{"formula": "orthorhombic Hf3RhSi3", "sg": "Cmcm", "xc": "DFT-r2SCAN", "states at the Fermi level [per eV per atom]": 0.25}
{"formula": "tetragonal GeLa4Sb2", "sg": "I-42d", "xc": "r²SCAN+rVV10", "magnetisation [T]": 0.073, "spin polarisation at Fermi level [%]": 10}
{"formula": "orthorhombic HfScSn4", "sg": "Amm2", "xc": "DFT-r2SCAN", "elastic constant (C44) [GPa]": 46.4, "elastic constant (C55) [GPa]": 51.4, "elastic constant (C66) [GPa]": 71.9}
{"formula": "triclinic BrH12N7P2", "sg": "P-1", "xc": "r²SCAN+rVV10", "energy above hull [meV/atom]": 9, "cohesive energy [eV/atom]": 3.68, "density [g/cm³]": 1.96}
{"formula": "CoGeTeO6", "sg": "P-31c", "xc": "r²SCAN+U", "bulk modulus [GPa]": 154}
{"formula": "tetragonal AuBiPd6", "sg": "P4/mmm", "xc": "DFT-r2SCAN", "interband ε2 (0.5 eV)": 72, "interband ε2 (0.75 eV)": 68, "interband ε2 (1 eV)": 52, "interband ε2 (1.25 eV)": 39, "interband ε2 (1.5 eV)": 31, "interband ε2 (2 eV)": 22}
{"formula": "rhombohedral C2H5NO", "sg": "R3c", "xc": "r²SCAN+rVV10", "mean Bader basin volume (C) [Å³]": 8.2, "mean Bader basin volume (H) [Å³]": 4.9, "mean Bader basin volume (O) [Å³]": 17.0, "mean Bader basin volume (N) [Å³]": 16.8}
{"formula": "Ba2SmMoO6", "sg": "P-1", "xc": "r²SCAN+U", "electrons per atom (filled shells, Ba 5p)": 5.9, "band centre from the valence band top (filled shells, Ba 5p) [eV]": -12.36, "electrons per atom (filled shells, Sm 5d)": 1.3, "band centre from the valence band top (filled shells, Sm 5d) [eV]": -3.81, "electrons per atom (filled shells, Mo 4d)": 3.4, "band centre from the valence band top (filled shells, Mo 4d) [eV]": -4.78}
{"formula": "rhombohedral K4Pu3Se8Th", "sg": "R-3m", "xc": "r²SCAN+rVV10", "magnetic moment [μB per atom]": 1.00}
{"formula": "hexagonal BaCdGe", "sg": "P63/mmc", "xc": "DFT-r2SCAN", "nearest neighbours (Cd–Ge) [Å]": 2.71, "nearest neighbours (Ba–Cd) [Å]": 3.62}
{"formula": "rhombohedral Br6CsLiPb2", "sg": "R3", "xc": "r²SCAN+rVV10", "calculated least direct gap [eV]": 3.05, "calculated band gap with spin-orbit coupling [eV]": 1.97}
{"formula": "orthorhombic Al4Tb", "sg": "Imma", "xc": "DFT-r2SCAN", "elastic constant (C11) [GPa]": 169, "elastic constant (C12) [GPa]": 44.4, "elastic constant (C13) [GPa]": 40.9, "elastic constant (C22) [GPa]": 142, "elastic constant (C23) [GPa]": 37.8, "elastic constant (C33) [GPa]": 190}